First-principles data

compound & symmetry & method & remark & result \\
\hline
tetragonal Cd1 Hg4 Se4 Te1 & I$\bar{4}$m2 & r2SCAN + SOC & The undoped crystal's own electrons and holes change the coefficient by 10 μV/K or more up to 10¹⁹ per cm³ at 300 K, up to 10²⁰ at 600 K and up to 10²⁰ at 900 K, and the second set's often at heavier doping and lower temperature too. Those values, of which some even have their sign reversed, hang on the gap, and on giving electrons and holes the same relaxation time. r2SCAN can close a real gap & intrinsic Seebeck coefficient at room temperature -70 μV/K; intrinsic Seebeck coefficient at 600 K -68 μV/K; intrinsic Seebeck coefficient at 900 K -63 μV/K \\
monoclinic Cu1 Sb1 Sr1 Te3 & P2$_{1}$/m & r2SCAN + SOC & The undoped crystal's own electrons and holes change the coefficient by 10 μV/K or more up to 10¹⁹ per cm³ at 600 K and up to 10²⁰ at 900 K, and the second set's often at heavier doping and lower temperature too. Those values, of which some even have their sign reversed, hang on the gap, and on giving electrons and holes the same relaxation time. r2SCAN usually makes a gap too narrow. HSE06 gives these bands a gap of 0.89 eV & intrinsic Seebeck coefficient at room temperature -358 μV/K; intrinsic Seebeck coefficient at 600 K -157 μV/K; intrinsic Seebeck coefficient at 900 K -93 μV/K \\
rhombohedral Bi1 Te2 Tl1 & R$\bar{3}$m & r2SCAN + SOC & The undoped crystal's own electrons and holes change the coefficient by 10 μV/K or more up to 10¹⁹ per cm³ at 300 K, up to 10¹⁹ at 600 K and up to 10²⁰ at 900 K, and the second set's often at heavier doping and lower temperature too. Those values, of which some even have their sign reversed, hang on the gap, and on giving electrons and holes the same relaxation time. r2SCAN usually makes a gap too narrow. HSE06 gives these bands a gap of 0.05 eV & intrinsic Seebeck coefficient at room temperature 26 μV/K; intrinsic Seebeck coefficient at 600 K 0 μV/K; intrinsic Seebeck coefficient at 900 K -6 μV/K \\
chalcopyrite BeSnP$_{2}$ & - & r2SCAN + SOC & - & Seebeck coefficient S$_{a}$ of the undoped material at 600 K -240 μV/K; Seebeck coefficient S$_{a}$ of the undoped material at 900 K -137 μV/K; intrinsic Seebeck coefficient along the c axis at 600 K 786 μV/K; intrinsic Seebeck coefficient along the c axis at 900 K 569 μV/K \\
half-Heusler NbIrSn & - & HSE06 + SOC & - & intrinsic Seebeck coefficient at 900 K -308 μV/K \\
Si & - & HSE06 + SOC & - & intrinsic Seebeck coefficient at 600 K -95 μV/K; intrinsic Seebeck coefficient at 900 K -58 μV/K \\
CaSn4Te5 & Immm & HSE06 + SOC & - & intrinsic Seebeck coefficient along the c axis at room temperature 174 μV/K; intrinsic Seebeck coefficient along the c axis at 600 K 146 μV/K; intrinsic Seebeck coefficient along the c axis at 900 K 116 μV/K \\
rhombohedral As1 Se3 Si1 & R$\bar{3}$ & r2SCAN + SOC & - & intrinsic Seebeck coefficient at 900 K 46 μV/K \\